formula  space group  theory  shear modulus [GPa]  Young's modulus (Y) [GPa]
orthorhombic Zn₂CuRu  Cmcm  DFT (r2SCAN)  68  179
tetragonal In₅Cu₂Ni₂Co₆Ti₅  I4̄m2  DFT (PBEsol)  58  156
tetragonal Ru₄₀MoSi₃₉  I4/m  DFT (r2SCAN)  117  308
AlGeSe  P63mc  r²SCAN+rVV10  23  57